First-principles data

We ran HSE06 on interstitial Si in diamond cubic Si (space group Fd-3m) (charge +1, spin 1/2, about C3v symmetry, nucleus: Si with 4 Si at 2.35 to 2.38 Å, 3.06 Å from the atom with the most spin, mean of 3 alike) (remark: this charge is never the stable one; the isotropic part lacks core polarization) and found that its isotropic ²⁹Si hyperfine coupling a is -17.8 MHz and its axial ²⁹Si hyperfine coupling b (A∥ = a + 2b) is -1.58 MHz.